crystal, space group, theory, remark, E_form [eV per atom]
rhombohedral CaZnAsI, R-3m, r²SCAN+D4, doubtful: it includes the strain energy of another functional's geometry, -1.3